DFT results

tetragonal Er2SbO2 (I4/mmm) by SevenNet-l3i5 (machine-learned potential) => elastic stiffness constant C44 13.89 GPa, Hill-averaged Poisson ratio 0.344, polycrystalline longitudinal elastic wave velocity vl 3.592 km s⁻¹, transverse acoustic velocity vT in polycrystalline form 1.753 km s⁻¹, Debye temperature ΘD from the average sound velocity 218.3 K
tetragonal HfNbSn (I4/mmm) by PET-MAD-S 1.6 (machine-learned potential) => elastic stiffness constant C44 47.64 GPa, Hill-averaged Poisson ratio 0.387
tetragonal Zr5NbAu2 (P-4m2) by PET-OMat-S (machine-learned potential) => elastic stiffness constant C44 39.39 GPa, Hill-averaged Poisson ratio 0.304, polycrystalline longitudinal elastic wave velocity vl 4.502 km s⁻¹, transverse acoustic velocity vT in polycrystalline form 2.387 km s⁻¹, Debye temperature ΘD from the average sound velocity 289.7 K
hexagonal Ti4C2GeAl (P-6m2) by SevenNet-l3i5 (machine-learned potential) => elastic stiffness constant C44 62.96 GPa, Hill-averaged Poisson ratio 0.281, polycrystalline longitudinal elastic wave velocity vl 6.956 km s⁻¹, transverse acoustic velocity vT in polycrystalline form 3.837 km s⁻¹, Debye temperature ΘD from the average sound velocity 531.9 K